First-principles data

- Ga3Zn7 (space group No. 2): OFR2 calculated band gap 0.00 eV
- Ni2AgCu5 (space group Pmm2), (110) surface, 10.4 Å film: GAM E_vac − E_F 4.57 eV
- wolframite-type InO4V, point defect W_{V}, 1 in every 4 substituted: mTASK total spin moment m_s of the cell 1 μB, largest local magnetic moment (spin contribution) 0.615 μB
- (001) Ge2Sc surface (space group No. 63), film thickness 3.8 Å: r2SCAN+SOC mean density of states in a window of roughly ±0.2 eV centred on E_F 0.190 states/eV per atom
- D03-ordered AlFe3, point defect Ge_{Al}, 1 in every 8 substituted: r2SCAN meta-GGA substitution energy E_sub 0.44 eV
- Mg3MoN4 (space group No. 31), point defect Ag_{Mg} (site 1 of 2), 1 in every 12 substituted: r2SCAN meta-GGA a 6.804 Å, cell length b 5.819 Å, unit cell dimension c 5.222 Å, average distance from the impurity site to the 4 nearest atoms 2.258 Å, ΔV/V (per-atom volumes) 1.329 %
- 2H-NbSe2 (space group P63/mmc): HSE06+D3(BJ) mean density of states in a window of roughly ±0.4 eV centred on E_F 0.599 states/eV per atom
- Hf3Mg2O10Ti (space group No. 8): r2SCAN meta-GGA (remark: doubtful) average electron effective mass 5.73 m0
- Ga4ScTi2 (space group No. 139): DFT-LDA mean density of states in a window of roughly ±0.2 eV centred on E_F 0.803 states/eV per atom
- Mo3Nb2Ta (space group No. 65): PET-OMat-S (machine-learned potential) atomic volume 16.9 Å^3/atom
- O6SbSr2Tl (space group No. 148), neutral point defect H_{i}, relative to the pure elements, supercell of 30 atoms: DFT (PBEsol) defect formation energy -0.34 eV
- ordered MgSe0.5Te0.5 (space group No. 166), neutral point defect Mg_{i}, calculated in a cell of 52 atoms: PBEsol+D3 largest local magnetic moment (spin contribution) 0.000 μB
- Ag2Al3Cu2 (space group No. 160), point defect Pd_{Cu} (next to 6 Al and 6 Cu), 1 in every 8 substituted: TM mean density of states in a window of roughly ±0.4 eV centred on E_F 0.294 states/eV per atom
- Rh2Pt (space group I4/mmm), (101) surface, 10.5 Å film: PBEsol+SOC E_vac − E_F 4.92 eV
- (10-10) In3La3NiPt2 surface (space group No. 189), film thickness 6.6 Å: DFT (PBEsol) surface energy 1.22 J/m2
- Ag12BiSbSn2 (space group No. 139): TPSS calculated band gap 0.00 eV